{"compound": "bare α-quartz SiO2(0001), closed by siloxane bridges", "system": "band of the antisymmetric C-H stretch of CH2 bonded to C and N (mixed with the antisymmetric C-H stretch of CH3 bonded to N; the lower in wavenumber of 2 such; one mode per cell) at the reacting site after the step Hf(NEtMe)4 → Hf(NEtMe)3* + NEtMe*, A_cell = 1.4 nm²", "method": "r2SCAN+rVV10", "remark": "the product may have lower forms", "avg. bond length (stretching bonds) [Å]": 1.101, "Cartesian force constant of the bonded pair projected onto the bond axis [eV/Å²]": 27.5, "contribution of the assigned motion to the band [%]": 72}
{"compound": "otherwise H-covered Si(001)-2×1", "system": "band of the antisymmetric Si-H stretch of SiH3 bonded to Ge (2 modes per cell) at the reacting site after the step SiH3CH3(g) → SiH3* + CH3* (at the two atoms of one dimer (bare Ge and bare Ge)), 2.4 nm² cell", "method": "rev-vdW-DF2", "remark": "the product may have lower forms", "avg. bond length (stretching bonds) [Å]": 1.496}